Calculated properties

[RPBE//r2SCAN+rVV10] α-cristobalite SiO2(101) with 4.9 single Si-OH groups per nm², reaction O-Sb(OEt)2* + H2S → O-Sb(OEt)(SH)* + EtOH (co-reactant's ligand exchange; following O-H* + Sb(OEt)3 → O-Sb(OEt)2* + EtOH; the grafted Sb is bonded to one O of the surface), 1.63 nm² cell (remark: not checked against measurements): precursor-state adsorption energy before reaction (negative = bound) = 0.02 eV, net reaction energy including product desorption, from separated reactants to separated products = -0.29 eV, reaction energy ΔE, separated reactants → adsorbed products (before desorption) = 0.38 eV, E_des (product) = -0.66 eV
[DFT (PBEsol)] bare Ir(111), band of the symmetric C-H stretch of CH2 bonded to C and Zn (one mode per cell) at the reacting site before the step ZnEt* → Zn* + Et* (earlier: ZnEt2 dissociates at its bond to Et), 1.0 nm² cell: mean length of the bonds involved in the stretch = 1.105 angstrom
[DD-PBE0 on HSE06 geometries] MgO (Fm-3m), N on O's site next to Na on Mg's site, charge +1, spin 1/2, about Cs symmetry, nucleus: Mg with 5 O at 1.93 to 2.15 Å and 1 N at 1.97 Å, 1.97 Å from the atom with the most spin (remark: this charge is never the stable one): e²qQ/h for ²⁵Mg = 10.7 MHz, Voronoi spin population of the atom = -0.003 electrons
[HSE06 ΔSCF on r2SCAN+rVV10 geometries] hydroxylated monoclinic HfO2(-111), with 2.3 terminal OH, 2.3 bridging OH and 2.3 H2O per nm², surface Hf atom (bonded to 6 O, and to N of the adsorbate; 2.0 Å below the adsorbate-free surface's top heavy atom) beside intact adsorbed aniline, coverage 0.76 per nm² (remark: its lab check passed, but had no case like this; its calibration, in a metal, may not carry over; less sure for a transition metal in a compound): Hf 4f7/2 core ionization energy (relative to the vacuum level of the surface with no adsorbate, calibrated using one experimental peak) = 21.03 eV